At the PBE+D4 level, Cl substituting for Te in cinnabar HgTe (P3121) (1 in 12) shows a calculated energy separation between the highest filled and lowest empty states of 0.000 eV. At the HSE06@PBE level, neutral S on the Se site in PbSnSSe (R3m) (28-atom cell) (remark: doubtful: the step to a band edge, which was taken from another method's bands, may not hold here) shows a calculated energy separation between the highest filled and lowest empty states of 0.000 eV. According to GGA-PBE, Ge₇Si₅ (Cm) has a calculated energy separation between the highest filled and lowest empty states of 0.156 eV. According to HSE06@PBE, a neutral Ge vacancy in alpha-quartz germanium oxide (27-atom cell) has a calculated energy separation between the highest filled and lowest empty states of 2.115 eV, a net μ_spin per cell of 4 Bohr magnetons and a maximum atom-resolved spin moment of 0.615 Bohr magnetons. According to GGA-PBE, Al substituting for Si in Ge5Si (I-4m2) (1 in 5) has a calculated energy separation between the highest filled and lowest empty states of 0.000 eV. According to GGA-PBEsol, substitutional As on the P site in Zn₂PBr (P3m1) (1 in 9) has a calculated energy separation between the highest filled and lowest empty states of 0.000 eV. According to B3LYP, a neutral I vacancy in Cs₂MnNiI₆ (P3̄m1) (30-atom cell) has a calculated energy separation between the highest filled and lowest empty states of 0.620 eV, a net μ_spin per cell of 10 Bohr magnetons and a maximum atom-resolved spin moment of 4.463 Bohr magnetons. According to GGA-PBEsol, a neutral Cd vacancy (next to 1 Se and 3 Te) in ordered CdSe₀.₅Te₀.₅ (R3m) (32-atom cell) (remark: doubtful) has a calculated energy separation between the highest filled and lowest empty states of 0.000 eV. According to GGA-PBE, Sn substituting for As (site 2 of 2) in Ga2PAs (R3m) (1 in 8) (remark: doubtful: the moment doesn't fit the electron count, so bands are partly filled on this k-mesh) has a calculated energy separation between the highest filled and lowest empty states of 0.000 eV. At the vdW-DF-C09 level, substitutional Sb on the Mo site (site 3 of 3) in WMo₃S₇Te (P3m1) (1 in 9) shows a calculated energy separation between the highest filled and lowest empty states of 0.000 eV. At the LAK level, a neutral As vacancy (next to 1 Al and 3 Ga) in GaAlAs2 (P3m1) (under +2.4% of biaxial strain in the (0001) plane, 32-atom cell) shows a calculated energy separation between the highest filled and lowest empty states of 0.000 eV. According to PBE0@PBE, Ge substituting for P in MgCdPCl (I212121) (1 in 8) has a calculated energy separation between the highest filled and lowest empty states of 1.909 eV, a net μ_spin per cell of 1 Bohr magnetons and a maximum atom-resolved spin moment of 0.135 Bohr magnetons. According to GGA-PBEsol, substitutional Al on the Ga site in α2-Ti₃Ga (1 in 6) has a calculated energy separation between the highest filled and lowest empty states of 0.000 eV. According to AM05+U, zinc-blende indium(III) nitride has a calculated energy separation between the highest filled and lowest empty states of 0.000 eV. At the r2SCAN meta-GGA level, substitutional Cl on the O site in anhydrous sodium sulfate-V (1 in 16) (remark: doubtful) shows a calculated energy separation between the highest filled and lowest empty states of 1.572 eV. At the GGA-PBE level, a neutral Li interstitial in SnSi3Ge4 (P1) (32-atom cell) shows a calculated energy separation between the highest filled and lowest empty states of 0.000 eV.